Relaxed structures from a DFT study of gaseous Co(NO); name: nitrosylcobalt

They can include metastable forms and fragments. An ion may have rearranged or come apart. Learned potentials proposed many of the starting structures.

The cation of Co(NO) (1 Co, 1 N and 1 O atoms, charge +1, doublet), relaxed in ωB97X-D3(BJ):
3
pbc="F F F"
Co 1.076 0.982 0.52
N -0.147 -0.131 -0.072
O -0.93 -0.851 -0.448
